First-principles data

AlNi2Ge in P4/mmm by PET-OMat-S (machine-learned potential) (remark: doubtful: the cell and its end members may not have kept one structure) -> mixing energy relative to NiAl and NiGe in the Pm-3m structure -2.942 meV atom⁻¹